First-principles data

1. Sr2GaAl2Ge [Pmm2], +0.75% biaxial strain in the (100) plane: GGA-PBEsol unit-cell edge length a 4.334 angstrom, lattice parameter b 4.738 angstrom, c lattice constant 7.565 angstrom, mass density 3.972 g cm⁻³, mean NN distance 2.815 angstrom, minimum first-shell coordination distance d_min of Al 2.490 angstrom
2. In₄PSb₃ [No. 156]: GGA-PBEsol unit-cell edge length a 4.487 angstrom, c lattice constant 14.78 angstrom, mass density 5.511 g cm⁻³, mean NN distance 2.716 angstrom, minimum first-shell coordination distance d_min of P 2.562 angstrom, first-shell P bond distance (max.) 2.680 angstrom